HSE06 run on triclinic Cs2Ni(NO3)4 (010) (P-1), terminated by O (out of 3 O), with N, 2 O (out of 3 O) and O beneath, from the bulk band edges finished: electron affinity (EA) = 2.82 eV
r2SCAN run on orthorhombic Bi3RhO7 (111) (C2221), O-terminated, with Bi and BiO beneath finished: work function = 4.71 eV
r2SCAN run on β′-MoO3 (001), terminated by a half layer of O, with Mo2O3, O, O, Mo2O3 and 4 O beneath finished: surface energy γ = 0.29 J m⁻²
r2SCAN+rVV10 with HSE06 band edges run on zinc-blende InP (F-43m), Cr on In's site finished: free-to-bound emission linewidth at 300 K (electron capture in charge state +1) = 0.28 eV
PBE0 run on sinoite (Si2N2O), P replacing Si (remark: some electrons of P_Si(-3) may be the host's own) finished: (1−/3−) defect level above the top of the valence band = 6.41 eV
r2SCAN run on Nb2Cr2C3 (C2/m), (100) surface, ending in half a plane of C over Nb finished: surface energy γ = 2.98 J m⁻²
r2SCAN run on tetragonal BaCu8P4 (001) (I4/m), BaCu8P4-terminated, with BaCu8P4 beneath finished: work function = 4.33 eV
HSE06 run on orthorhombic LaS2 (Pnma), La monovacancy (remark: further charges may be stable) finished: (0/2−) defect level above the top of the valence band = 0.25 eV, (0/2−) defect level below the bottom of the conduction band = 1.06 eV, (2−/3−) defect level above the top of the valence band = 0.63 eV, (2−/3−) defect level below the bottom of the conduction band = 0.67 eV
r2SCAN run on tetragonal FeNi8 (I4/mmm), dilute-limit Mn incorporation (remark: it replaces Fe) finished: enthalpy of solution at saturation = 0.14 eV, volume change ΔV = 1.3 Å³ per solute atom, solute magnetic moment = 3.4 μ_B
HSE06 run on triclinic ordered Hf0.875Zr0.125O2 (P1), Er replacing Zr (remark: 4f levels left out) finished: (1+/1−) defect level above the top of the valence band = 0.72 eV, (1+/1−) defect level below the bottom of the conduction band = 5.18 eV
r2SCAN run on monoclinic Ca2YTaO6 (P21/c) finished: binding energy per atom relative to free atoms (SOC included) = 6.75 eV/atom
r2SCAN with HSE06 band edges run on monoclinic Cu3In2GaSe6 (C2), Ga monovacancy finished: number of unpaired electrons in the -2 charge state = 1, number of unpaired electrons in the -3 charge state = 0.00
r2SCAN run on wurtzite GaP (P63mc), neutral Ga vacancy, Ga-rich finished: E_f (unrelaxed) = 4.77 eV, ΔM_net = 1.1 μ_B
r2SCAN+rVV10 with HSE06 band edges run on cubic Tl3VSe4 (I-43m), Si replacing vanadium, growth conditions giving the lowest defect formation energy (remark: further charges may be stable) finished: E_f(q = +3, EF = E_VBM) = -0.36 eV, E_f(q = +2, EF = E_VBM) = -0.02 eV, E_f(q = +1, EF = E_VBM) = 0.30 eV, E_f(q = -1, EF = E_VBM) = 1.27 eV
r2SCAN run on CrB-type HfNi (010), Hf-terminated, with Ni beneath finished: work function = 3.97 eV
r2SCAN+rVV10 with HSE06 band edges run on trigonal SrMg2As2 (P-3m1), As self-interstitial, growth conditions giving the lowest defect formation energy (remark: further charges may be stable) finished: E_f(q = -3, EF = E_VBM) = 8.23 eV